At the mBJ level, Cd2GeSiN4 (I-42m) shows an electron band mass of 0.24 m_0.

At the Hartree-Fock level, orthorhombic Na2CdBr4 (Cmmm) (uniaxial strain ∥ [001]: -2.25%, transverse dimensions constant) shows a median optical transition energy of 16.72 eV.